HSE06 gives cubic HfTi3N4 [#221] (remark: doubtful: it includes the strain energy of another functional's geometry) an E_form of -1.78 eV per atom.
rVV10 gives trigonal Hf3ZrS8 [#164] an E_form of -1.70 eV per atom.
HSE06 gives SrCaPtCu [F-43m] an E_form of -0.43 eV per atom.
PET-MAD-S 1.6 (machine-learned potential) gives Sr2PdPtSn6 [Amm2] an E_form of -0.62 eV per atom.